Computed values

r2SCAN+rVV10 gives ordered Mg₀.₅Cd₂.₅As₂ (Ibca, no. 73) a bulk modulus of 55 GPa.
r2SCAN+U predicts that orthorhombic perovskite CuSeO₃ has a bulk modulus of 62 GPa.